Calculated properties

Within DFT (PBEsol), Cu₂GaO₄Sc in Imm2, No. 44 (remark: doubtful) is found to have a directionally averaged hole effective mass (harmonic mean) of 3.339 mₑ.